DFT results

Task: estimate the WC result for a nanosheet of BiSbTa2Se8 (remark: doubtful: it includes the strain energy of another functional's geometry).
Answer: ΔE_mix vs. isostructural 2D SbTaSe4 and 2D BiTaSe4 0.167 meV atom⁻¹